We ran rev-vdW-DF2 on the reaction Pt(CH3)3(Cp)* → Pt(CH3)2(Cp)* + CH3* on Si-terminated PtSi(011) (axes b < a < c) and found that its d(Pt–C) at the transition state for the bond being cleaved is 2.32 Å, its magnitude of the imaginary frequency at the transition state in the rigid-slab approximation is 322 cm^-1, its net charge on the adsorbate at the saddle point (Bader partitioning) is -0.29 e and its zero-point energy correction to the forward activation energy is -0.05 eV.